Compound; Space group; Theory; Result
double perovskite Sr₂CoUO₆; -; r²SCAN+U; "rms displacement u_rms of U along [100] at T = 298 K 0.060 Å; root-mean-square displacement of uranium atoms along b at 298 K 0.061 Å; root-mean-square displacement of uranium along the c axis at 298 K 0.060 Å; rms displacement u_rms of O along [100] at T = 298 K 0.094 Å; root-mean-square displacement of oxygen atoms along b at 298 K 0.097 Å; root-mean-square displacement of oxygen along the c axis at 298 K 0.095 Å"
La(CN₂)F; P2₁/m; r2SCAN meta-GGA; "rms displacement u_rms of N along [100] at T = 298 K 0.088 Å; root-mean-square displacement of nitrogen atoms along b at 298 K 0.113 Å; root-mean-square displacement of nitrogen along the c axis at 298 K 0.103 Å; rms displacement u_rms of F along [100] at T = 298 K 0.110 Å; root-mean-square displacement of fluorine atoms along b at 298 K 0.092 Å; root-mean-square displacement of fluorine along the c axis at 298 K 0.097 Å"
LaSbO4; P21/c; r2SCAN meta-GGA; "rms displacement u_rms of O along [100] at T = 298 K 0.099 Å; root-mean-square displacement of oxygen atoms along b at 298 K 0.099 Å; root-mean-square displacement of oxygen along the c axis at 298 K 0.091 Å"
Y₂Cu₂O₅; Pna2₁; r2SCAN meta-GGA; "rms displacement u_rms of O along [100] at T = 298 K 0.077 Å; root-mean-square displacement of oxygen atoms along b at 298 K 0.088 Å; root-mean-square displacement of oxygen along the c axis at 298 K 0.078 Å"
PrIr₂B₂; Fddd; r2SCAN meta-GGA; "rms displacement u_rms of B along [100] at T = 298 K 0.096 Å; root-mean-square displacement of boron atoms along b at 298 K 0.078 Å; root-mean-square displacement of boron along the c axis at 298 K 0.083 Å"
Ba₃Fe₂WO₉; P6₃mc; r²SCAN+U; "root-mean-square displacement of oxygen along the c axis at 298 K 0.091 Å; root-mean-square displacement of oxygen perpendicular to the c axis at 298 K 0.089 Å"
Zn2Sn3O8; C2/m; r2SCAN meta-GGA; "rms displacement u_rms of O along [100] at T = 298 K 0.083 Å; root-mean-square displacement of oxygen atoms along b at 298 K 0.076 Å; root-mean-square displacement of oxygen along the c axis at 298 K 0.074 Å"
TiCu₂P; I4₁/amd; r2SCAN meta-GGA; "root-mean-square displacement of titanium along the c axis at 298 K 0.062 Å; root-mean-square displacement of titanium perpendicular to the c axis at 298 K 0.069 Å; root-mean-square displacement of copper along the c axis at 298 K 0.079 Å; root-mean-square displacement of copper perpendicular to the c axis at 298 K 0.076 Å; root-mean-square displacement of phosphorus along the c axis at 298 K 0.068 Å; root-mean-square displacement of phosphorus perpendicular to the c axis at 298 K 0.064 Å"
BaCaAl₄O₈; Imm2; r2SCAN meta-GGA; "rms displacement u_rms of Al along [100] at T = 298 K 0.071 Å; root-mean-square displacement of aluminum atoms along b at 298 K 0.066 Å; root-mean-square displacement of aluminum along the c axis at 298 K 0.068 Å; rms displacement u_rms of O along [100] at T = 298 K 0.092 Å; root-mean-square displacement of oxygen atoms along b at 298 K 0.085 Å; root-mean-square displacement of oxygen along the c axis at 298 K 0.087 Å"
Mg₃ZnV₈O₁₆; C2; r²SCAN+U; "rms displacement u_rms of V along [100] at T = 298 K 0.061 Å; root-mean-square displacement of vanadium atoms along b at 298 K 0.062 Å; root-mean-square displacement of vanadium along the c axis at 298 K 0.062 Å; rms displacement u_rms of O along [100] at T = 298 K 0.070 Å; root-mean-square displacement of oxygen atoms along b at 298 K 0.069 Å; root-mean-square displacement of oxygen along the c axis at 298 K 0.070 Å"
CaGaB₃O₇; Cmme; r2SCAN meta-GGA; "rms displacement u_rms of B along [100] at T = 298 K 0.064 Å; root-mean-square displacement of boron atoms along b at 298 K 0.058 Å; root-mean-square displacement of boron along the c axis at 298 K 0.057 Å; rms displacement u_rms of O along [100] at T = 298 K 0.072 Å; root-mean-square displacement of oxygen atoms along b at 298 K 0.061 Å; root-mean-square displacement of oxygen along the c axis at 298 K 0.059 Å"
KFe₂Se₃; Cmcm; r2SCAN meta-GGA; "rms displacement u_rms of K along [100] at T = 298 K 0.208 Å; root-mean-square displacement of potassium atoms along b at 298 K 0.258 Å; root-mean-square displacement of potassium along the c axis at 298 K 0.196 Å; rms displacement u_rms of Fe along [100] at T = 298 K 0.126 Å; root-mean-square displacement of iron atoms along b at 298 K 0.153 Å; root-mean-square displacement of iron along the c axis at 298 K 0.110 Å"